First-principles data

With PET-MAD-S 1.6 (machine-learned potential), we obtain for GeNbSi2C3Sn in Cm a compression modulus of 138 GPa.
Calculations on Y3GaO in Pm-3m with DFT-HSE06 (remark: without LO-TO splitting) yield a highest optical phonon frequency at Γ of 431 cm-1.